DFT (PBE) run on Ca3CrN3 (space group P63/m), at 5 GPa finished: maximum local spin moment = 0.290 Bohr magnetons